Simulation summary

r²SCAN gives Cs2TiNb6O18 (P-3m1, trigonal) a cesium 5p occupation number per atom of 6.0, an occupied Cs 5p band center relative to the valence band maximum of -6.17 eV, a titanium 3d occupation number per atom of 1.9, an occupied Ti 3d band center relative to the valence band maximum of -3.10 eV, a niobium 4d occupation number per atom of 2.5 and an occupied Nb 4d band center relative to the valence band maximum of -3.45 eV.

r²SCAN gives LiEuGdS3 (C2/m) a sulfur 3p occupation number per atom of 4.8 and a normalized first moment of the occupied S 3p projected density of states about E_F of -3.80 eV.

r2SCAN+rVV10 gives C12H11N3O5 (P21) a carbon 2p occupation number per atom of 2.6, an occupied C 2p band center relative to the valence band maximum of -5.02 eV, a hydrogen 1s occupation number per atom of 0.6, an occupied H 1s band center relative to the valence band maximum of -6.41 eV, an oxygen 2p occupation number per atom of 4.6 and an occupied O 2p band center relative to the valence band maximum of -3.53 eV.

r²SCAN predicts that ZrTi4Rh (C2/m) has a zirconium 4d occupation number per atom of 3.2, a normalized first moment of the occupied Zr 4d projected density of states about E_F of -1.91 eV, a titanium 3d occupation number per atom of 2.9, a normalized first moment of the occupied Ti 3d projected density of states about E_F of -1.41 eV, a rhodium 4d occupation number per atom of 8.3 and a normalized first moment of the occupied Rh 4d projected density of states about E_F of -3.50 eV.

r²SCAN predicts that K4Hf5O12 (P-3m1, trigonal) has a potassium 3p occupation number per atom of 6.0, an occupied K 3p band center relative to the valence band maximum of -11.92 eV, a hafnium 5d occupation number per atom of 1.8, an occupied Hf 5d band center relative to the valence band maximum of -3.11 eV, an oxygen 2p occupation number per atom of 5.0 and an occupied O 2p band center relative to the valence band maximum of -2.22 eV.

r²SCAN gives ZrTa2Mo (Immm, orthorhombic) a zirconium 4d occupation number per atom of 3.0, a normalized first moment of the occupied Zr 4d projected density of states about E_F of -1.75 eV, a tantalum 5d occupation number per atom of 4.0, a normalized first moment of the occupied Ta 5d projected density of states about E_F of -1.75 eV, a molybdenum 4d occupation number per atom of 5.4 and a normalized first moment of the occupied Mo 4d projected density of states about E_F of -1.77 eV.

r²SCAN predicts that TiMnGa5 (P4/mmm) has a titanium 3d occupation number per atom of 3.1, a normalized first moment of the occupied Ti 3d projected density of states about E_F of -2.19 eV, a manganese 3d occupation number per atom of 5.9, a normalized first moment of the occupied Mn 3d projected density of states about E_F of -2.71 eV, a gallium 4s occupation number per atom of 1.1 and a normalized first moment of the occupied Ga 4s projected density of states about E_F of -7.06 eV.

r²SCAN gives Gd4Cu2O (I4/mmm, tetragonal) an oxygen 2p occupation number per atom of 4.8 and a normalized first moment of the occupied O 2p projected density of states about E_F of -5.72 eV.

r²SCAN predicts that LaRuGa2 (Pnma, orthorhombic) has a gallium 4s occupation number per atom of 1.0, a normalized first moment of the occupied Ga 4s projected density of states about E_F of -6.99 eV, a gallium 4p occupation number per atom of 2.0 and a normalized first moment of the occupied Ga 4p projected density of states about E_F of -3.02 eV.

r2SCAN+rVV10 gives Rb2PbI2F2 (I4/mmm) an iodine 5p occupation number per atom of 5.6, an occupied I 5p band center relative to the valence band maximum of -1.05 eV, a fluorine 2p occupation number per atom of 5.7 and an occupied F 2p band center relative to the valence band maximum of -3.79 eV.

r²SCAN predicts that LaRhGa5 (P4/mmm, tetragonal) has a lanthanum 5d occupation number per atom of 2.6, a normalized first moment of the occupied La 5d projected density of states about E_F of -2.77 eV, a lanthanum 4f occupation number per atom of 0.2, a normalized first moment of the occupied La 4f projected density of states about E_F of -1.52 eV, a rhodium 4d occupation number per atom of 8.3 and a normalized first moment of the occupied Rh 4d projected density of states about E_F of -3.00 eV.

r2SCAN+rVV10 gives C10H8AgCuN5O8 (P-1, triclinic) an oxygen 2p occupation number per atom of 4.7, an occupied O 2p band center relative to the valence band maximum of -4.05 eV, a nitrogen 2p occupation number per atom of 2.9, an occupied N 2p band center relative to the valence band maximum of -5.99 eV, a hydrogen 1s occupation number per atom of 0.6 and an occupied H 1s band center relative to the valence band maximum of -7.03 eV.